Simulation summary

r²SCAN+rVV10 predicts that rubidium thallium strontium bromide (Rb<sub>3</sub>Tl<sub>3</sub>SrBr<sub>8</sub>) (R-3m) has a V<sub>zz</sub>(Sr) of 0.141 ×10²¹ V/m², an asymmetry parameter of the electric field gradient at Sr of 0.00, a magnitude of C<sub>Q</sub>(Sr) of 1.04 MHz and a highest pure quadrupole resonance frequency of strontium of 0.174 MHz.